Computed values

crystal	symmetry	theory	volume per atom [Å3/atom]
TiWS2Se2	P-3m1	r2SCAN+rVV10	19.7